Simulation summary

crystal, space group, functional, lowest optical phonon frequency at Γ (imaginary shown as negative) [1/cm]
tetragonal NbW5, #123, DFT-PBEsol, 90.55
cubic AgBGe4N4, #215, DFT-HSE06, -34.68